DFT results

Q: What does rev-vdW-DF2 give for CH adsorbed on the Si-terminated TiSi(210) surface (b < c < a)?
A: The net atoms-in-molecules (AIM) charge of the adsorbate is -1.43 e, the work function change upon adsorption at one adsorbate per 0.97 nm² is -0.04 eV and the highest harmonic wavenumber of the adsorbate is 3011 cm^-1.

Task: estimate the HSE06 on r2SCAN+rVV10 geometries result for single-layer GeS with the SnS-type structure (at -2% strain along the armchair axis with the other axis held, relaxed from a polar start) (remark: not checked against measurements).
Answer: 2D polarization (in-plane) 537 pC/m and mean effective charge of a metal cation over its polar off-centre shift 4.2 e

Q: What does HSE06-D3(BJ)//r2SCAN+rVV10 give for the reaction O-H* + SiH3Me → O-SiH2Me* + H2 (SiH3Me = methylsilane) on amorphous HfO2 surface bearing 6.7 OH groups per nm² (1.19 nm² cell) (remark: r2SCAN+rVV10 missed its lab check on barriers; one patch of a glass that a learned potential made; other bonds change too)?
A: The activation energy from the adsorbed state is 0.93 eV and the transition-state energy relative to the separated reactants is 0.20 eV.

Q: What does r2SCAN give for an O atom (bonded to 3 In; 2.81 Å from the defect) at interstitial H (charge +1; as a hydroxyl; nearest metals In at 2.5 Å, In at 2.7 Å, In at 2.7 Å, In at 2.9 Å and In at 3.0 Å) in indium gallium oxide (amorphous, 3 In per 1 Ga) (remark: not checked against measurements; a learned potential made the glass; includes a lasting rearrangement of the glass; without the cell's charged background, about 0.2 eV higher per unit of positive charge; with the core hole its sign may differ)?
A: The initial-state ΔBE(O 1s) vs. the O mean in the defect-free film is -0.28 eV and the defect-induced initial-state shift in the O 1s binding energy of the same atom is -0.03 eV.